At the RPBE//rev-vdW-DF2 level, the elementary step CH<sub>3</sub>NH<sub>2</sub>* → CH<sub>3</sub>NH* + H* on Si-terminated MoSi<sub>2</sub>(10-11) (hexagonal phase) (remark: not checked against measurements) shows a ΔE<sub>rxn</sub> (species adsorbed separately) of -0.33 eV. According to r2SCAN+rVV10, the reaction [O]* + MoO2Cl2 → Cl* + [O]MoO2Cl* at a full inhibitor layer of CF3COOH (bound by CF3COOH → C2OF3* + O* + ½ H2; 3.9 per nm²) on clean Mo(110) surface (1.54 nm² periodic slab model) (remark: not checked against measurements) has a ΔE, separated reactants → adsorbed products of -0.68 eV and a reaction energy between isolated reactants and isolated products of 3.56 eV. At the RPBE//rev-vdW-DF2 level, δ-Ni<sub>2</sub>Si(100) (axes b < a < c), Ni-terminated: cyclo[CH(SiCl<sub>2</sub>)CHCHCHCH]* → cyclo[CH(SiCl)CHCHCHCH]* + Cl* (remark: not checked against measurements) shows a ΔE<sub>rxn</sub> (species adsorbed separately) of -0.03 eV. According to r2SCAN+rVV10, the reaction La-O + H2O → La-OH + H-O of one molecule with one La-O bond in La<sub>2</sub>Si<sub>2</sub>O<sub>7</sub> with an amorphous structure (one bond selected for low E<sub>TS</sub>, r = 2.16 Å, CN(attacked La) = 6 O, CN(leaving O) = 3 La, θ(La–O–La) = 127° and 138° relative to the bond) (remark: this method missed its lab check on reaction energies; a learned potential made the glass; other bonds change too; the search is unsure in glasses with a metal; the attacked bond doesn't fully break) has a ΔE<sub>rxn</sub> (vs. free molecule + empty glass, negative = favourable) of -1.07 eV. At the rev-vdW-DF2 level, the elementary step COOH* + * → CO* + OH* on Rh(111) (remark: not checked against measurements) shows a ΔE<sub>rxn</sub> (species adsorbed separately) of -0.53 eV. According to rev-vdW-DF2, the decomposition of chemisorbed or physisorbed Hf(NH)Cl to surface-bound Hf(NH) and Cl on Hf/N-terminated HfN(100) (remark: this method puts whole depositions too far uphill; the program warned about an electronic state) has a ΔE<sub>rxn</sub> (species adsorbed separately) of 0.85 eV. According to r2SCAN+rVV10//rev-vdW-DF2, scission of chemisorbed RuCl2(CO)2 into adsorbed RuCl(CO)2 and adsorbed Cl on CsCl-type RuSi(110) with Ru/Si termination (remark: this method puts whole depositions too far uphill) has a ΔE<sub>rxn</sub> (species adsorbed separately) of 0.20 eV. According to r2SCAN+rVV10//rev-vdW-DF2, *SiI<sub>2</sub>OCH<sub>3</sub> → *CH<sub>3</sub>O + *SiI<sub>2</sub> on the Si-terminated (10-12) facet of NbSi<sub>2</sub> (remark: not checked against measurements; the surface itself rearranges) has a ΔE<sub>rxn</sub> (species adsorbed separately) of -0.42 eV.